PET-OMAD-S (machine-learned potential) gives BaCu2GaS4 in I-42m a volume of 20.5 Å³ per atom.

optB88-vdW predicts that a hafnium-on-zirconium substitution in ZrIr3B4 in P63/m (25% Hf) has a density of states within about 0.4 eV of the Fermi level of 0.272 states/eV per atom.

vdW-DF2 gives an yttrium-on-lanthanum substitution (12-fold site) in MgLaSn2 in I-42m (1 in 8) (remark: doubtful: it includes the strain energy of another functional's geometry) a substitution energy of 0.34 eV.

rVV10 predicts that Hf3S2SeTe3 in R3 has a volume of 27.6 Å³ per atom.

r2SCAN+SOC gives a neutral rhenium monovacancy (6-fold site) in Re3P4 in P-1 (35-atom cell) a density of states within about 0.4 eV of the Fermi level of 0.335 states/eV per atom.

DFT (PBEsol) gives a gallium-on-aluminum substitution in Pt4Pd3Al in C2/m (1 in 4) a density of states within about 0.4 eV of the Fermi level of 0.952 states/eV per atom.

r2SCAN meta-GGA predicts that a hafnium-on-niobium substitution (4-fold site) in Nb5Si3 in Fmmm (1 in 20) has a lattice constant a of 9.336 Å, a lattice constant b of 9.337 Å, a lattice constant c of 11.89 Å, a mean distance from the doped site to its 4 nearest neighbours of 2.613 Å and a change in volume per atom of 0.554 %.

r2SCAN meta-GGA predicts that Pb6SeS5 in P-62m has a volume of 27.5 Å³ per atom.

MACE-MPA-0 (machine-learned potential) predicts that V6Pd3NiAg2 in C2/m has a shear modulus (Hill average) of 61.89 GPa, a Young's modulus (Hill average) of 165.5 GPa, a highest zone-centre vibration of the computed cell of 242.3 cm⁻¹, an energy of mixing from V2PdAg and V2PdNi in the P4/mmm structure of 12.46 meV/atom, a Poisson's ratio (Hill average) of 0.337 and a longitudinal speed of sound in a polycrystal of 5.377 km/s.

HSE06 hybrid DFT gives the Sr2MgIn2 (100) surface in P4/mbm (11.9 Å film) a work function of 2.55 eV.

DFT (PBEsol) predicts that the (010) surface of Pd6AuSb2 in C2/m (6.2 Å film) has a surface energy of 1.29 J/m².

r2SCAN meta-GGA predicts that Nb substituting for Hf in Mg2HfIn in P4/mmm (1 in 8) has a substitution energy of 0.47 eV.

r2SCAN+D4 predicts that a barium-on-potassium substitution in KBrF4 in I4/mcm (1 in 4) has a net spin moment of the cell of 1 μB and a largest spin moment on one atom of 0.192 μB.

r2SCAN meta-GGA predicts that the Ag3MnF7 (010) surface in Cm (10.6 Å film) has a computed band gap of 1.11 eV.

r2SCAN meta-GGA gives a silver-on-nickel substitution (next to 4 Ni and 8 Pt) in NiPt in C2/m (1 in 16) a substitution energy of 0.62 eV.

r2SCAN+SOC predicts that Bi substituting for Sn in YZnSn in P63/mmc (1 in 12) has a density of states within about 0.4 eV of the Fermi level of 0.221 states/eV per atom.

HSE06 hybrid DFT predicts that the (100) surface of Zr5Ru in C2/m (5.1 Å film) (remark: doubtful: it includes the strain energy of another functional's geometry) has a surface energy of 1.62 J/m².

MACE-MPA-0 (machine-learned potential) predicts that the CaMnNiP2 (100) surface in I-4m2 (7.5 Å film) has a surface energy of 1.35 J/m².

DFT (PBEsol) predicts that the Mg2HgZnS4 (11-20) surface in P3m1 (8.0 Å film) has an ionization energy of 6.13 eV.

DFT (PBEsol) gives Ag substituting for Ir in IrAl6Si2 in P31m (1 in 6) (remark: doubtful) a density of states within about 0.4 eV of the Fermi level of 0.281 states/eV per atom.

MGGAC gives ordered WGe0.5Si1.5 in Immm a density of states within about 0.4 eV of the Fermi level of 0.118 states/eV per atom.

DFT (PBEsol) predicts that the VHfNbC3 (11-20) surface in P3m1 (4.7 Å film) has a surface energy of 3.58 J/m².

HISS gives the K2NiO2 (110) surface in I4/mmm (11.1 Å film) an ionization energy of 5.76 eV.

HSE06 hybrid DFT predicts that Rh substituting for Al in Sr2AlNbO6 in Fm-3m (1 in 4) has a substitution energy of 5.66 eV.

r2SCAN meta-GGA predicts that a neutral zirconium antisite on the tin site (6-fold site) in ZrCuSn in P31m (27-atom cell) has a mean outward shift of the defect site's first shell of neighbours of 0.049 Å and a largest shift of a host atom of 0.110 Å.

DFT (PBEsol) gives La2HfRuAs2O2 in P-4m2 a density of states within about 0.4 eV of the Fermi level of 0.270 states/eV per atom.

r2SCAN+rVV10 gives a tungsten-on-zirconium substitution in Sc3Zr3FeBi2 in P-62m (16.7% W) (remark: doubtful: the cells may differ in a second way, such as a distortion that only some of them made, so their differences needn't come from the stated change) a density of states within about 0.4 eV of the Fermi level of 0.873 states/eV per atom.

r2SCAN meta-GGA predicts that a neutral Sb vacancy (site 1 of 2) in ScSb in P63/mmc (32-atom cell) has a density of states within about 0.4 eV of the Fermi level of 0.347 states/eV per atom.

N12 predicts that the Nb2CuC MAX phase (11-20) surface (4.7 Å film) (remark: doubtful: it includes the strain energy of another functional's geometry) has a surface energy of 2.60 J/m².

r2SCAN meta-GGA predicts that LiGe2As3 in Imm2 has an elastic Debye temperature of 281.5 K.

HSEsol gives the LaMnFeSi2 (100) surface in I-4m2 (4.0 Å film) a work function of 3.42 eV.

r2SCAN+D3(BJ) gives a neutral V vacancy (next to 1 S and 5 Se) in WVS2Se2 in P1 (24-atom cell) a density of states within about 0.4 eV of the Fermi level of 0.357 states/eV per atom.